Calculated properties

crystal  system  theory  remark  result
gaseous IrCl(CO)3  name: tricarbonylchloroiridium  binary-encounter-Bethe (BEB) theory on G0W0 levels//ωB97X-D3(BJ)  not checked against measurements  peak total electron-impact ionisation cross-section 18.6 Å²; electron energy at the ionization cross section maximum 80 eV
gaseous SiClI3  name: chlorotriiodosilane  binary-encounter-Bethe (BEB) theory on G0W0 levels//ωB97X-D3(BJ)  this method missed its lab check  peak total electron-impact ionisation cross-section 22.6 Å²
gaseous Ir(thd)  name: (2,2,6,6-tetramethyl-3,5-heptanedionato)iridium  binary-encounter-Bethe (BEB) theory on G0W0 levels//ωB97X-D3(BJ)  not checked against measurements  peak total electron-impact ionisation cross-section 43.0 Å²; electron energy at the ionization cross section maximum 72 eV
gaseous InMe2  name: dimethylindium  binary-encounter-Bethe (BEB) theory on G0W0 levels//ωB97X-D3(BJ)  this method missed its lab check  peak total electron-impact ionisation cross-section 11.7 Å²
gaseous AsH2(SiH3)  name: (silyl)arsine  binary-encounter-Bethe (BEB) theory on Hartree-Fock orbitals with an ωB97M-V threshold  this method missed its lab check  peak total electron-impact ionisation cross-section 9.27 Å²
gaseous ZnPh2  name: diphenylzinc  binary-encounter-Bethe (BEB) theory on G0W0 levels//ωB97X-D3(BJ)  this method missed its lab check  peak total electron-impact ionisation cross-section 31.2 Å²
gaseous Ir(PF3)3  name: tris(trifluorophosphine)iridium  binary-encounter-Bethe (BEB) theory on G0W0 levels//ωB97X-D3(BJ)  not checked against measurements  peak total electron-impact ionisation cross-section 24.2 Å²; electron energy at the ionization cross section maximum 99 eV
gaseous WI5  name: tungsten pentaiodide  binary-encounter-Bethe (BEB) theory on G0W0 levels//ωB97X-D3(BJ)  not checked against measurements  peak total electron-impact ionisation cross-section 34.6 Å²; electron energy at the ionization cross section maximum 52 eV
gaseous GeMe3(iPr)  name: isopropyltrimethylgermane  binary-encounter-Bethe (BEB) theory on G0W0 levels//ωB97X-D3(BJ)  this method missed its lab check  peak total electron-impact ionisation cross-section 22.7 Å²
gaseous TaCl3(NH2)  name: amidotrichlorotantalum  binary-encounter-Bethe (BEB) theory on G0W0 levels//ωB97X-D3(BJ)  not checked against measurements  peak total electron-impact ionisation cross-section 18.1 Å²; electron energy at the ionization cross section maximum 69 eV
gaseous ZrCl3(NiPr2)  name: trichloro(diisopropylamido)zirconium  binary-encounter-Bethe (BEB) theory on Hartree-Fock orbitals with an ωB97M-V threshold  not checked against measurements  peak total electron-impact ionisation cross-section 29.5 Å²; electron energy at the ionization cross section maximum 76 eV
gaseous [ZnF2]2  name: zinc difluoride dimer  binary-encounter-Bethe (BEB) theory on Hartree-Fock orbitals with an ωB97M-V threshold  this method missed its lab check; its ionization threshold is unsure  peak total electron-impact ionisation cross-section 9.01 Å²
gaseous SnMe(OMe)3  name: trimethoxo(methyl)tin  binary-encounter-Bethe (BEB) theory on G0W0 levels//ωB97X-D3(BJ)  this method missed its lab check  peak total electron-impact ionisation cross-section 21.3 Å²
gaseous SnCl3(OMe)  name: trichloro(methoxo)tin  binary-encounter-Bethe (BEB) theory on Hartree-Fock orbitals with an ωB97M-V threshold  this method missed its lab check  peak total electron-impact ionisation cross-section 15.8 Å²
gaseous SiHMe  name: hydrido(methyl)silicon  binary-encounter-Bethe (BEB) theory on G0W0 levels//ωB97X-D3(BJ)  this method missed its lab check  peak total electron-impact ionisation cross-section 7.74 Å²
gaseous ZnCl2(NHMe2)  name: dichloro(dimethylamine)zinc  binary-encounter-Bethe (BEB) theory on Hartree-Fock orbitals with an ωB97M-V threshold  this method missed its lab check  peak total electron-impact ionisation cross-section 16.6 Å²